Simulation summary

The O atom (of those within 4 Å) whose 1s level changes most at an O vacancy holding one H (charge +1) in amorphous In2O3 was studied in r2SCAN ΔSCF (remark: not checked against measurements; a learned potential made the glass; some sites include a lasting rearrangement of the glass), where its O 1s binding energy shift scatter (1σ, 21 sites) equals 0.31 eV.